Formula  Case  Functional  Remark  Substitution energy (Ge taken from solid Ge, Ti returned to solid Ti) [eV]  Segregation energy (from the like site 4.6 Å deep, negative if this site is favored) [eV]
Ge_Ti in the outermost plane of the mixed Si/Ti-terminated C54-TiSi2(131) surface  axes a < b < c  RPBE on rescaled rev-vdW-DF2 geometries  the same calculation in rev-vdW-DF2 missed its lab check on pure metals  1.19  -2.66